DFT results

formula & system & theory & remark & (+1/0) charge transition level above the VBM of monolayer WS$_2$ [eV] & (+1/-1) charge transition level above the VBM of monolayer WS$_2$ [eV] \\
\hline
an O dangling bond (backed by three Hf) near the interface of amorphous HfO2 on monolayer WS2 & 1.5 Å into the amorphous HfO2 from interface 2 & r²SCAN+rVV10 & one site in one model; one charge is only metastable; the defect moves or rebonds away from this site; the same calculation in HSE06 missed its lab check & -0.14 & -0.20 \\